Simulation summary

We ran AM05 on Sn2AgNi2Pd (Cmmm) and found that its volume is 17.4 Å³ per atom.

When MoWSi4C6 (P3m1) is calculated with HSE06, the density of states within about 0.4 eV of the Fermi level is 0.204 states/eV per atom.

When Al2In3P4Sb (R3m) is calculated with r2SCAN, the formation energy is -0.38 eV per atom.

We ran optB88-vdW on ZnPbTe2 (Cm) and found that its volume is 34.6 Å³ per atom.